According to HSE06, palmierite-type Sr3V2O8 has a computed minimum direct band gap of 5.48 eV. When it is measured, the optical gap is 3.85 eV (rhombohedral, fundamental absorption boundary, optical absorption).

At the HSE06 level, LiIO4·3H2O in P63mc, #186 shows a computed minimum direct band gap of 4.41 eV and a computed E_gap with SO coupling of 4.39 eV.

According to r2SCAN, Fe4CoAl in P4/mmm, #123 has a net magnetization of 2.01 μB/atom.

According to PBEsol, MnCoAl5 in P4/mmm, #123 has a mean atomic volume of 14.4 Å³ per atom.

According to r²SCAN+U, Li3V5O10 in P-1, #2 has a maximum local moment m_max of 1.48 μ_B, a magnetic polarization J of 0.00 T and an energy of the lowest non-ferromagnetic order relative to the ferromagnetic state of -17 meV per magnetic atom.

According to r2SCAN, Sc3AsS2 in Immm has a mean atomic volume of 18.6 Å³ per atom.

According to r²SCAN+rVV10, MgTe in Fm-3m has a bulk modulus B of 52 GPa.

According to r²SCAN+rVV10, γ-CuBr has a bulk modulus B of 54 GPa. In the lab, it shows a bulk modulus of 38.7 GPa.

According to r²SCAN+rVV10, C2H6SeSCl2 in Cm, #8 has a density of 2.10 g/cm^3, a ΔE vs. competing phases of 61 meV atom⁻¹ and an atomization energy per atom of 3.40 eV atom⁻¹.

At the r2SCAN level, a (131)-oriented ZrTi2Ge surface in Cmcm, #63 shows a γ_surf of 1.87 J/m^2.

According to PBEsol+DMFT at 600 K with a fixed double counting, SrCaCu(PO4)2 in Cm, #8 (double counting: fixed, bands: pbesol, kelvin: 600) has a magnetic-ion contribution to the states at the poorer edge of the DMFT gap (0 if there is no gap or a wide band sets it) of 33 %.

At the r2SCAN level, a (011)-oriented As2Se5 surface in Fdd2, #43 (remark: perhaps lowered by a distortion) shows a γ_surf of 0.25 J/m^2.

At the r2SCAN level, NaPt4Si3 in P4/mmm, #123 shows a density of 11.44 g/cm^3, a ΔE vs. competing phases of 14 meV atom⁻¹, an atomization energy per atom of 5.45 eV atom⁻¹ and a total density of states (TDOS) at EF of 0.29 per eV per atom.

At the r2SCAN level, Sr5Ag2O8 in I4/mmm, #139 shows a bulk modulus B of 99 GPa.

According to r2SCAN, Hf2S in P63/mmc has a ΔHf of -1.19 eV atom⁻¹.

According to HSE06, CuZn2InSe4 in Cm has a computed minimum direct band gap of 1.01 eV.

At the r2SCAN level, Tb2NiB10 in Pbam, #55 shows a mean atomic volume of 9.8 Å³ per atom.

According to r2SCAN, Zr4Zn2O in C2/m, #12 has a shear modulus of elasticity of 72 GPa and an E of 182 GPa.

At the r²SCAN+rVV10 level, a (110)-oriented Mg2OsH4 surface in Cmcm, #63 shows a VBM depth below vacuum of 3.45 eV.

At the r2SCAN level, HfMoP in P-62m, #189 shows a density of 10.83 g/cm^3, a ΔE vs. competing phases of -76 meV atom⁻¹, an atomization energy per atom of 6.16 eV atom⁻¹ and a total density of states (TDOS) at EF of 0.33 per eV per atom.

At the HSE06 level, BaV3O8 in P21/m shows a bulk modulus K at the HSE06 level of 66 GPa, a HSE06 shear modulus G of 31 GPa and a HSE06 Young's modulus of 81 GPa.

At the r2SCAN level, NdFe4Al8 in I4/mmm, #139 (remark: 4f moments left out; the magnetic order is undecided) shows a maximum local moment m_max of 2.09 μ_B, a magnetic polarization J of 0.44 T, a magnitude of the spin polarisation P at the Fermi energy of 40 % and an energy of the lowest non-ferromagnetic order relative to the ferromagnetic state of 0.0 meV per magnetic atom.

According to r²SCAN+DMFT at 600 K, paramagnetic, O'3-NaNiO2 in C2/m, #12 has a largest equal-time local moment along one axis in DMFT of 1.31 μ_B and a largest long-lived local moment along one axis in paramagnetic DMFT of 0.98 μ_B.

According to HSE06, aragonite-type LaBO3 has a ΔHf of -3.22 eV atom⁻¹.

At the r²SCAN+rVV10 level, SnTe5 in P2/m shows a shear modulus of elasticity of 12 GPa and an E of 33 GPa.

At the r2SCAN level, the (10-10) surface of Cu6ZnSi in P-6m2 shows a γ_surf of 1.30 J/m^2.

At the r2SCAN level, Sc4FeAl3 in P4/mmm shows a bulk modulus B of 78 GPa.

According to r2SCAN, antifluorite Rb2O has a density of 4.04 g/cm^3, a ΔE vs. competing phases of -129 meV atom⁻¹ and an atomization energy per atom of 2.50 eV atom⁻¹. Experiment gives it a density of 4 g/cm³ and a cohesive energy of 177.8 kcal/mol (atomization energy per formula unit).

At the HSE06 level, PdAs2 in C2/c shows a net magnetization of 0.00 μB/atom.

At the a learned potential, quasi-harmonic to first order, on a structure that the potential relaxed and DFT didn't level, PdAu in R-3m, #166 shows a direction-averaged linear CTE at room temperature (MLIP) of 11.4 ppm/K, a MLIP-predicted mean CLTE, 300 K to 1000 K of 11.6 ppm/K, an average Grüneisen parameter at room temperature from a machine-learning potential of 2.48, a (∂P/∂T)_V at room temperature from a machine-learned interatomic potential of 6.34 MPa/K, a lattice thermal expansion coefficient (1/a)(da/dT) at room temperature with an ML potential of 11.5 ppm/K and an αb (300 K, MLIP) of 11.5 ppm/K.

According to r²SCAN+rVV10, half-Heusler ScPdSb has a bulk modulus B of 113 GPa.

At the derived from the RPA on the spins' coupling (on r²SCAN+U's orbitals) level, CuC2H3PO3·H2O in P21/c, #14 (remark: too small to rank the orders) shows a RPA energy of the ferromagnetic state relative to the most stable antiparallel order of 0.3 meV per magnetic atom.